First-principles data

| Compound | Space group | System | Method | Typical spacing from one zinc atom to the closest other zinc atom [Å] | Typical interatomic distance from zinc to the closest ruthenium atom [Å] | Typical spacing from one ruthenium atom to the closest other ruthenium atom [Å] |
|---|---|---|---|---|---|---|
| hexagonal Ru | #194 | randomly distributed Zn_Ru substitutional defects, c = 3.1/100 per lattice site | DFT-PBEsol | 3.71 | 2.65 | 2.61 |